{"compound": "MgFe2", "space_group": "P63/mmc", "system": "(10-10) surface, 4.1 Å film", "method": "MGGAC", "density of states within about 0.2 eV of the Fermi energy [states/eV per atom]": 0.708, "spin polarisation near the Fermi level [%]": -59.63, "maximum atom-resolved spin moment [Bohr magnetons]": 3.057}
{"compound": "1T-hafnium disulphide", "space_group": "P-3m1", "system": "Mn_{Hf}, 1 in 9", "method": "PBEsol+DMFT", "maximum long-time d-shell magnetic moment in the paramagnetic phase [Bohr magnetons]": 3.281, "max. instantaneous d moment [Bohr magnetons]": 3.498}
{"compound": "CdZn2Te3", "space_group": "Cm", "system": "B substituting for Zn, 1 in 10", "method": "HSE", "computed largest gap near E_F [eV]": 1.591, "computed electronic gap between occupied and empty levels [eV]": 0.000}
{"compound": "Ga4SiGeSe2", "space_group": "I-4", "method": "r2SCAN+D3(BJ)", "mean atomic volume [Å3/atom]": 23.2}
{"compound": "MgHf4InN2", "space_group": "P-6m2", "system": "neutral Hf-on-In antisite, 32-atom cell", "method": "r²SCAN", "density of states within about 0.4 eV of the Fermi energy [states/eV per atom]": 0.472}
{"compound": "VWCo2Ge2", "space_group": "Pmn21", "method": "BLYP", "density of states within about 0.4 eV of the Fermi energy [states/eV per atom]": 0.791}
{"compound": "Pd8Si2S", "space_group": "C2/m", "method": "MACE-MPA-0 (machine-learned potential)", "remark": "doubtful: it relaxed to a cell whose proportions differ from the given one's by over 8%", "isotropic shear modulus μ (Hill approximation) [GPa]": 35.94, "Young's modulus (Voigt–Reuss–Hill average) [GPa]": 98.89, "Poisson's ratio (Hill)": 0.376, "v_L (polycrystal) [km/s]": 4.358, "v_t (polycrystal) [km/s]": 1.946, "θ_D from elastic constants [K]": 265.4}
{"compound": "Y2Ni4GeAs3", "space_group": "P-4m2", "method": "LDA", "remark": "doubtful: it includes the strain energy of another functional's geometry", "heat of formation [eV atom⁻¹]": -0.88}
{"compound": "HfTiPtS6", "space_group": "P3m1", "system": "neutral Pt interstitial, 36-atom cell, from the pure elements", "method": "rVV10", "formation energy E_f [eV]": 0.72}
{"compound": "AlTa2W5", "space_group": "Pm", "method": "GGA-PBEsol", "heat of formation [eV atom⁻¹]": 0.00}
{"compound": "Zr3RhGa5", "space_group": "P-62m", "system": "(10-10)-oriented surface, 17.2 Å film", "method": "r²SCAN", "WF [eV]": 3.59}
{"compound": "ordered Sn1.5Ge2.5C", "space_group": "Imm2", "method": "PET-OMAD-S (machine-learned potential)", "bulk modulus K [GPa]": 78}
{"compound": "Ti4NbW3Cu4", "space_group": "I4mm", "method": "LDA", "density of states within about 0.4 eV of the Fermi energy [states/eV per atom]": 0.679}
{"compound": "SrCa3Ag2Pd2", "space_group": "P-4m2", "method": "GGA-PBEsol", "density of states within about 0.4 eV of the Fermi energy [states/eV per atom]": 0.469}
{"compound": "In2SeS", "space_group": "P63mc", "system": "sheet, 4 layers", "method": "r2SCAN+D3(BJ)-ATM+SOC", "effective mass of electrons [m_0]": 0.19}
{"compound": "Ba2MgCu3Sb4", "space_group": "C222", "system": "Pt substituting for Cu (4-fold site), 1 in 9", "method": "r²SCAN", "cell length a [Å]": 6.682, "lattice parameter b [Å]": 6.693, "c-axis length [Å]": 11.19, "average nearest-neighbor distance at the 4-coordinate dopant site [Å]": 2.772, "change in average atomic volume [%]": 0.212}